Calculated properties

B9C3N8 [No. 12] / HSE / computed direct band gap 1.53 eV
lithium calcium arsenide (Li4CaAs2) [No. 166] / r2SCAN+rVV10 / net magnetization 0.00 μB/atom
Ca3GeSe2S2 [No. 36] / r2SCAN+rVV10 / shallow-donor binding energy in the hydrogenic effective-mass approximation 24.3 meV / hydrogenic donor radius 19.6 angstrom / effective static dielectric constant seen by a point charge 14.7
intermetallic NaTaPd6 [No. 123] / r²SCAN / net magnetization 0.00 μB/atom
Ga2GeTe2 [P-3m1], (0001) surface / r2SCAN+rVV10 / surface energy σ 0.12 J m-2
lithium manganese niobium oxide (LiMn3Nb8O16) [No. 156] / r²SCAN (remark: the magnetic order is undecided) / maximum on-site magnetic moment 3.85 Bohr magnetons / magnetization 0.17 T / abs(P(EF)) 3 % / energy change from FM to the most stable non-FM ordering -19 meV per magnetic atom
RbKPdTeO5 [No. 59] / r²SCAN / mean surface energy of the equilibrium morphology 0.55 J m-2 / relative area of the most exposed facet family in the Wulff construction 43 % / particle flatness (Wulff model) 1.48 / elongation ratio of the Wulff shape 2.22 / energy of formation of a 5 nm nanocrystal -1.248 eV/atom
intermetallic HfPt6Sn [No. 166] / r²SCAN / net magnetization 0.00 μB/atom
gold tantalum oxide (Au3Ta7O19) [No. 176] / HSE / computed direct band gap 2.48 eV / computed fundamental gap including spin–orbit effects 1.89 eV / mass density 10.24 g/cc / energy above the convex hull of competing phases 81 meV/atom
K3Cu(CN)4 [No. 161] / HSE / computed band-gap energy 5.56 eV
intermetallic Zr13Pd11Cu2Pb13 [No. 146] / r²SCAN / average volume per atom 22.0 Å³/atom
Na4Ga3Ge3O12(BH4) [P-43n] / HSE / computed direct band gap 5.57 eV